With CHGNet 0.3.0 (machine-learned potential), we obtain for Ga3NO3 (R-3m) (+2% uniaxial strain along [11-20]) an energy relative to the unstrained cell of 1.957 meV/atom and a uniaxial stress, positive in tension of 3.009 GPa. Calculations on WSiC2 (I-42d, no. 122) (+1% biaxial strain in the (001) plane) with DFT (PBEsol) yield a density of states within about 0.2 eV of the Fermi level of 0.651 states/eV per atom, an energy relative to the unstrained cell of 2.144 meV/atom and a mean in-plane stress, positive in tension of 2.995 GPa. With DFT (PBE), we obtain for zirconium titanium oxide (ZrTi3O8) (P2, no. 3) a volume of 11.1 Å³/atom. Calculations on GeSi9 (Cm) with Tersoff (force field) yield a shear modulus (Hill average) of 52.69 GPa, a Young's modulus (Hill average) of 133.5 GPa, a Poisson's ratio (Hill average) of 0.267, a Vickers hardness (empirical estimate) of 7.956 GPa, a longitudinal speed of sound in a polycrystal of 7.884 km/s and a transverse speed of sound in a polycrystal of 4.446 km/s. With PBE+D3(BJ), we obtain for W3MoSe8 (Pmm2) a volume of 19.8 Å³/atom. Calculations on hafnium germanate (Cmmm, no. 65) with PBE+U yield a lowest optical phonon at the zone centre (negative if imaginary) of 135.4 cm⁻¹. Calculations on Cr2OTeI2 (Pmm2, no. 25) with DFT (PBE) yield a density of states within about 0.2 eV of the Fermi level of 0.550 states/eV per atom, a spin polarisation near the Fermi level of 89.40 % and a largest spin moment on one atom of 3.141 μB. With DFT-LDA, we obtain for In4Se3S (Pm-3m, no. 221) (+3% uniaxial strain along [111]) (remark: without LO-TO splitting) a highest zone-center phonon frequency of 162 cm-1. Calculations on indium monobismuthide (Pmmn, no. 59) (-1% biaxial strain in the (001) plane) with DFT (PBEsol) (remark: without LO-TO splitting) yield a highest zone-center phonon frequency of 124 cm-1. Calculations on tin zinc sulfide (SnZn4S5) (I-4m2, no. 119) with DFT (PBEsol) (remark: doubtful) yield a mean electron effective mass of 0.64 m_e. Calculations on Zn4SSe2Te (P3m1, no. 156) with revPBE yield a hole mass (harmonic mean over directions) of 0.288 m_e. Calculations on Ag3AsO3 (R3c, no. 161) with AM05 yield a mean electron effective mass of 1.16 m_e.